First-principles data

LaMn4Al8 (space group I4/mmm) by r2SCAN (remark: not the ground state) -> density of states within about 0.4 eV of the Fermi level 0.503 states/eV per atom, spin polarisation near the Fermi level -39.33 %, largest spin moment on one atom 3.086 μB
cubic Cu$_3$AsS$_4$ (space group P$\bar{4}$3m, #215), Ta$_\text{As}$ defect, on 1 of 4 sublattice sites by r2SCAN (remark: doubtful: the average over energy may be far from the value at the Fermi level itself, and can even change the other way) -> density of states within about 0.4 eV of the Fermi level 0.337 states/eV per atom